Simulation summary

r2SCAN meta-GGA run on cubic GaMn3 [Fm-3m], at 6 GPa finished: volume = 12.1 Å³ per atom
EAM (force field) run on Co9Fe7 [I4/mmm] finished: volume = 11.3 Å³ per atom
PET-OMat-S (machine-learned potential) run on Ba6SiGeO2 [I-42m], uniaxially strained by -3% along [110] finished: volume = 31.4 Å³ per atom
r2SCAN meta-GGA run on Y5O [R-3m] finished: volume = 26.7 Å³ per atom
r2SCAN+rVV10 run on Pb4CdSeTe4 [Imm2] finished: volume = 32.7 Å³ per atom
DFT (PBEsol) run on AuPd3Fe2 [P4/mmm], treated as non-magnetic finished: volume = 13.5 Å³ per atom
PET-OMat-S (machine-learned potential) run on ZrHf2N [P4/nmm] finished: volume = 17.4 Å³ per atom
DFT (PBEsol) run on Co4WNb5 [P4/mmm], uniaxially strained by +0.75% along [001] finished: volume = 14.4 Å³ per atom
PET-OMAD-S (machine-learned potential) run on Ag5LaS4 [C2/m] finished: volume = 21.0 Å³ per atom
PET-MAD-S 1.6 (machine-learned potential) run on BiSr2SbO6 [R-3], at 12 GPa finished: volume = 13.7 Å³ per atom
PET-OMat-S (machine-learned potential) run on Ir4Co4RhNb3 [P2/m] finished: volume = 13.9 Å³ per atom
r2SCAN meta-GGA run on TiZrPb2N4 [P4mm] finished: volume = 15.4 Å³ per atom
DFT (PBEsol) run on ZnIr2V [P4/mmm] finished: volume = 13.5 Å³ per atom
DFT (PBEsol) run on Pd2AuSn4 [R-3m], at 2.5 GPa finished: volume = 21.0 Å³ per atom
rev-vdW-DF2 run on PtMo2Se4Te2 [P3m1] finished: volume = 23.0 Å³ per atom
MS-PBEl run on Fe2MnNi [Fm-3m] finished: volume = 11.4 Å³ per atom
r2SCAN meta-GGA run on CuRuW2 [P4/mmm] finished: volume = 14.2 Å³ per atom
r2SCAN meta-GGA run on Ni2LaMgSb2 [P-3m1] finished: volume = 20.2 Å³ per atom
PET-OMAD-S (machine-learned potential) run on AgPt2Ru3 [Cm], -1% (001) biaxial strain finished: volume = 14.2 Å³ per atom
r2SCAN meta-GGA run on ordered Ta0.5Nb0.5Mo4 [P4/m], -0.5% (100) biaxial strain finished: volume = 16.0 Å³ per atom
PET-OMAD-S (machine-learned potential) run on CdPb5SeTe5 [P3m1], -0.8% (0001) biaxial strain finished: volume = 31.2 Å³ per atom
r2SCAN-L run on Ga2SiSe [Cm] finished: volume = 23.4 Å³ per atom
DFT (PBEsol) run on HgAg2SiSe3Te [Cm] finished: volume = 26.4 Å³ per atom
HSE06 hybrid DFT run on Al3Ru [P63/mmc] finished: volume = 15.1 Å³ per atom